[DD-RSH-CAM] rutile germanium oxide, point defect Cd(Ge): Cd–O nearest-neighbour bond length for charge 0 = 2.04 Å, Δr(Cd) from the lattice site, q = 0 = 0.00 Å, Cd–O nearest-neighbour bond length for charge -1 = 2.07 Å, Δr(Cd) from the lattice site, q = -1 = 0.00 Å, Cd–O nearest-neighbour bond length for charge -2 = 2.12 Å, Δr(Cd) from the lattice site, q = -2 = 0.00 Å
[DD-RSH-CAM] B-niobia (space group C2/c, monoclinic), point defect Cd(Nb): Cd–O nearest-neighbour bond length for charge +2 = 2.12 Å, Δr(Cd) from the lattice site, q = +2 = 0.40 Å, Cd–O nearest-neighbour bond length for charge +1 = 2.15 Å, Δr(Cd) from the lattice site, q = +1 = 0.23 Å, Cd–O nearest-neighbour bond length for charge 0 = 2.13 Å, Δr(Cd) from the lattice site, q = 0 = 0.35 Å